Simulation summary

## zinc oxide, Mn substitutional on Zn (Mn_Zn), charge 0, spin 5/2, about C3v symmetry, nucleus: Zn with 4 O at 1.97 to 1.98 Å, 3.23 Å from the atom with the most spin, mean of 9 alike
HSE06 results
remark: the isotropic part lacks core polarization
isotropic ⁶⁷Zn hyperfine coupling a: 0.59 MHz
axial ⁶⁷Zn hyperfine coupling b (A∥ = a + 2b): 0.14 MHz

## beta-Ga2O3 (C2/m), Al on Ga's site next to Zn on Ga's site, charge +1, spin 1, on the Ga site with 4 O at a mean 1.84 Å and the Ga site with 6 O at a mean 2.00 Å, about C1 symmetry, nucleus: Zn with 4 O at 1.85 to 2.02 Å, part of the defect, 2.02 Å from the atom with the most spin
r2SCAN on HSE06 geometries results
remark: the isotropic part lacks core polarization
isotropic ⁶⁷Zn hyperfine coupling a: -12.6 MHz
axial ⁶⁷Zn hyperfine coupling b (A∥ = a + 2b): 1.19 MHz

## bixbyite indium oxide (No. 206), Zn substitutional on In next to a Si substitutional on In (Zn_In–Si_In), charge +1, spin 1/2, on the In site with 6 O at a mean 2.19 Å and the In site with 6 O at a mean 2.19 Å, about C1 symmetry, nucleus: Zn with 5 O at 2.03 to 2.21 Å, part of the defect, 4.54 Å from the atom with the most spin
DD-PBE0 on HSE06 geometries results
remark: a lower, rearranged state exists; the isotropic part lacks core polarization
isotropic ⁶⁷Zn hyperfine coupling a: -0.67 MHz
axial ⁶⁷Zn hyperfine coupling b (A∥ = a + 2b): 0.11 MHz